DFT results

In2WO6 in P42/mnm (+1% biaxial strain in the (001) plane) was studied in PET-MAD-S 1.6 (machine-learned potential), where its wavenumber of the lowest-lying optical phonon at the Brillouin zone centre (negative if imaginary) equals 66.73 1/cm.